Compound; Symmetry; Method; Formation energy [eV per atom]
monoclinic Al₁₀Ge₂O₁₉; #6; DFT-r2SCAN; -3.0
CaTlBi2; P4/mmm; r²SCAN+rVV10; -0.5
trigonal CsTl₂Bi₂Br₉; #164; r²SCAN+rVV10; -1.0
monoclinic Ta₅VC₆; #12; DFT-r2SCAN; -0.7